Cr2K3Cl7 (space group No. 139) by r2SCAN+U+rVV10 → Cr 3d projected DOS at the Fermi level (states/eV per Cr atom) 0.68, Cl 3p projected DOS at the Fermi level (states/eV per Cl atom) 0.053
Cu2GeO3 (space group No. 9) by r2SCAN + SOC → magnitude of the valence-band spin splitting 0.00 meV, valence-band spin-splitting constant 0.06 eV Å, CB spin splitting 0.00 meV, k-linear conduction-band spin-splitting coefficient 0.09 eV Å
Na2PdO6H6 (space group No. 147) by r2SCAN+rVV10 → mean atoms-in-molecules (AIM) basin volume for Na 8.0 Å3, mean atoms-in-molecules (AIM) basin volume for Pd 11.0 Å3, mean atoms-in-molecules (AIM) basin volume for O 15.1 Å3, mean atoms-in-molecules (AIM) basin volume for H 2.0 Å3
TiCoMg30O32 (space group No. 123) by r2SCAN+U → convex hull distance ΔE_hull 40 meV/atom, crystallographic density Dx 3.74 g/cc
ZnCoRhO4 (space group Imma) by DFT-HSE06 → calculated band gap Eg 2.5 eV
InPtBa (space group No. 198) by DFT-r2SCAN → electric field gradient Vzz at Ba 1.99 ×10²¹ V/m², Ba-site field-gradient asymmetry parameter 0.00, modulus of the barium nuclear quadrupole coupling e²Qq/h 11.3 MHz, highest Ba NQR frequency 5.67 MHz, electric field gradient Vzz at In 20.8 ×10²¹ V/m², In-site field-gradient asymmetry parameter 0.00
ZnCuNa2F8 (space group No. 65) by DFT-r2SCAN → ⟨q_Bader⟩(Na) 0.91 e, ⟨q_Bader⟩(Cu) 1.80 e, ⟨q_Bader⟩(Zn) 1.67 e, ⟨q_Bader⟩(F) -0.66 e
MnPbKBr5 (space group No. 15) by r2SCAN+U+rVV10 → electric field gradient Vzz at K 1.85 ×10²¹ V/m², K-site field-gradient asymmetry parameter 0.21, modulus of the potassium nuclear quadrupole coupling e²Qq/h 2.70 MHz, highest K NQR frequency 1.36 MHz, electric field gradient Vzz at Pb -18.7 ×10²¹ V/m², Pb-site field-gradient asymmetry parameter 0.23
Y3In2Al2 (space group C2/m) by DFT-r2SCAN → maximum ρλ over the transport axes 26.2 ×10⁻¹⁶ Ω m²
In3BiSr2O8 (space group No. 160) by DFT-r2SCAN → electron density-of-states effective mass 0.67 m₀, Nc at 300 K 1.4e+19 cm^-3, energy separation between the two lowest conduction bands 0.93 eV, hole effective mass mh* 1.2 m₀, density-of-states mass md* for holes 4.6 m₀, effective density of states for holes at T = 300 K 2.5e+20 cm^-3
Zn11PdMg17 (space group No. 8) by DFT-r2SCAN → Pd 4d projected DOS at the Fermi level (states/eV per Pd atom) 0.11, Zn 3d projected DOS at the Fermi level (states/eV per Zn atom) 0.005
SnRh2Ba2 (space group No. 15) by DFT-r2SCAN → free-carrier plasma frequency 2.48 eV, rms Fermi velocity ⟨v_F²⟩^(1/2) 3.32 ×10⁵ m/s, bulk resistivity × electron mean free path 28.4 ×10⁻¹⁶ Ω m², minimum plasma frequency 1.89 eV, Drude plasma energy (maximum over directions) 3.26 eV, resistivity scaling figure of merit ρλ for the best axis 16.9 ×10⁻¹⁶ Ω m²
AgLiCsCl3 (space group No. 63) by r2SCAN+rVV10 → electric field gradient Vzz at Cs 6.23 ×10²¹ V/m², Cs-site field-gradient asymmetry parameter 0.01, modulus of the cesium nuclear quadrupole coupling e²Qq/h 0.517 MHz, highest Cs NQR frequency 0.111 MHz, electric field gradient Vzz at Li 0.044 ×10²¹ V/m², Li-site field-gradient asymmetry parameter 0.26
AgRhSrAs (space group No. 129) by DFT-r2SCAN → L* (CIELAB colour) 74, a* coordinate in CIELAB color space -2, CIELAB b* 7, CIELAB chroma C* 7
C14H18Cu2N2O14 (space group No. 2) by r2SCAN+rVV10 → band gap pressure coefficient -85.1 meV/GPa, calculated dE_g/d ln V 1.81 eV, calculated dE_g^dir/d ln V 1.78 eV, hydrostatic bulk modulus 21.2 GPa
Y3RhPt2In2Sn (space group Amm2) by DFT-r2SCAN → electric field gradient Vzz at Rh 6.96 ×10²¹ V/m², Rh-site field-gradient asymmetry parameter 0.01, electric field gradient Vzz at In 2.81 ×10²¹ V/m², In-site field-gradient asymmetry parameter 0.96, modulus of the indium nuclear quadrupole coupling e²Qq/h 52.5 MHz, highest In NQR frequency 8.06 MHz